Computed values

formula, case, method, remark, Ta 4f7/2 relative binding energy (substrate line set to zero) [eV]
clean c-TaN(100) with a distorted structure, "surface Ta atom (bonded to 5 N, and to O of the adsorbate; 0.1 Å below the adsorbate-free surface's top heavy atom) beside reacted N2O (split into N2 (on Ta) and O (on Ta)), 0.65 nm⁻² coverage", RPBE ΔSCF on r²SCAN+rVV10 geometries, "its lab check passed, but had no case like this; the thin slab distorts; the surface is metastable, as it has a lower form; the slab is probably too thin, so it may be 0.4 eV off; other products may be lower", 0.50